1. tetragonal Ti5NbGa4 (P4/mmm): r²SCAN ⟨V_Bader⟩(Ti) 12.1 Å3, ⟨V_Bader⟩(Nb) 21.2 Å3, ⟨V_Bader⟩(Ga) 19.8 Å3
2. BaGd2NiO5 (Immm): r²SCAN+U ⟨V_Bader⟩(Ba) 23.4 Å3, ⟨V_Bader⟩(Gd) 14.4 Å3, ⟨V_Bader⟩(Ni) 8.6 Å3, ⟨V_Bader⟩(O) 13.2 Å3
3. LaNi5Ga2 (Immm): r²SCAN ⟨V_Bader⟩(La) 20.3 Å3, ⟨V_Bader⟩(Ni) 13.7 Å3, ⟨V_Bader⟩(Ga) 13.9 Å3
4. orthorhombic Y2Mg (Cmcm): r²SCAN ⟨V_Bader⟩(Y) 26.6 Å3, ⟨V_Bader⟩(Mg) 32.5 Å3